KYTe2 (space group P63/mmc) was studied in r2SCAN+rVV10, where its magnetic moment per atom equals 0.00 μ_B/atom.
ScAlAs2 (space group I-42d) was studied in HSE06, where its magnetic moment per atom equals 0.00 μ_B/atom.